DFT results

We ran MS0 on Cr4AgZnTe4Se4 (Imm2) (remark: doubtful: it includes the strain energy of another functional's geometry) and found that its formation energy is -0.51 eV per atom. We ran r2SCAN on BaSr3Pd (Cmc21) (remark: doubtful: it includes the strain energy of another functional's geometry) and found that its formation energy is -0.29 eV per atom. When a sheet of NbMoSe4 (C2/m) (1 layer) is calculated with r2SCAN (remark: doubtful: it includes the strain energy of another functional's geometry), the formation energy is -0.83 eV per atom. We ran rev-vdW-DF2 on InAuCuBi (P3m1) (remark: doubtful: it includes the strain energy of another functional's geometry) and found that its formation energy is -0.02 eV per atom. We ran SG4 on ordered Mg0.4Cd0.6S0.6Se0.4 (Imm2) (remark: doubtful: it includes the strain energy of another functional's geometry) and found that its formation energy is -0.82 eV per atom. When NiAgCu2 (R3m) is calculated with r2SCAN+rVV10 (remark: doubtful: it includes the strain energy of another functional's geometry), the formation energy is 0.17 eV per atom. We ran r2SCAN+SOC on Mg2Au3Ag4 (C2/m) and found that its formation energy is -0.27 eV per atom. We ran PET-OMat-S (machine-learned potential) on Ca4Pt2Pd (R-3m) and found that its formation energy is -0.79 eV per atom. We ran SevenNet-0+D3(BJ) (machine-learned potential) on orthorhombic LaYO3 (Pnma) and found that its formation energy is -3.59 eV per atom. We ran HSE06+D3(BJ) on a free-standing 2D crystal of GaSF (P3m1) (1 ML) (remark: doubtful: it includes the strain energy of another functional's geometry) and found that its formation energy is -1.47 eV per atom. We ran MACE-MPA-0 (machine-learned potential) on InSiO3 (P-31m) and found that its formation energy is -2.04 eV per atom. When Pb4Cd3Te3Se4 (Cm) is calculated with MS-B86bl (remark: doubtful: it includes the strain energy of another functional's geometry), the formation energy is -0.37 eV per atom. We ran optB86b-vdW on Ni5Pd3Cu4Sn4 (Pmmm) (remark: doubtful: it includes the strain energy of another functional's geometry) and found that its formation energy is -0.18 eV per atom. We ran mBEEF on CdHg2ZnS4 (I-42m) (remark: doubtful: it includes the strain energy of another functional's geometry) and found that its formation energy is -0.48 eV per atom. We ran PET-OMat-S+D3(BJ) (machine-learned potential) on CsRbTlSb (Imm2) (remark: doubtful: it relaxed to a cell whose proportions differ from the given one's by over 8%) and found that its formation energy is -0.31 eV per atom. When Ba2AuCu (R3m) is calculated with OFR2 (remark: doubtful: it includes the strain energy of another functional's geometry), the formation energy is -0.38 eV per atom. When La3Ni4Ga2 (C2/m) is calculated with PET-OMat-S (machine-learned potential), the formation energy is -0.50 eV per atom. We ran PET-OMat-S (machine-learned potential) on FeCo2Pt (I-4m2) and found that its formation energy is -0.09 eV per atom. When LaAu2AgAl2 (P-3m1) is calculated with HSE06 (remark: doubtful: it includes the strain energy of another functional's geometry), the formation energy is -0.62 eV per atom. We ran r2SCAN on La2S2Po (P-3m1) and found that its formation energy is -2.26 eV per atom. We ran LDA on Ca4Zn3Cu3Al2 (Pm) (remark: doubtful: it includes the strain energy of another functional's geometry) and found that its formation energy is -0.25 eV per atom. We ran WC on Ti4Mo3 (R-3m) (remark: doubtful: it includes the strain energy of another functional's geometry) and found that its formation energy is -0.07 eV per atom. We ran HSE06 on Y2Au2Hg3 (C2/m) and found that its formation energy is -0.59 eV per atom. When MgV5Ru6 (Immm) is calculated with r2SCAN, the formation energy is -0.32 eV per atom.